First-principles data

crystal & functional & remark & n-type barrier height [eV] & p-type barrier height [eV] \\
\hline
NiSb2 on 3C-SiC(110) & r²SCAN with HSE06 band edges & this method failed its lab check & 0.64 & 1.58 \\